Crystal, Space group, Method, Result
NbPtSi2, No. 129, PBEsol+SOC, DOS within ~0.2 eV of EF 0.503 states/eV per atom
BaCaTi2O6, No. 146, RPA@r2SCAN, CaTiO3–BaTiO3 mixing energy (R-3 endmembers as reference) 6.174 meV atom⁻¹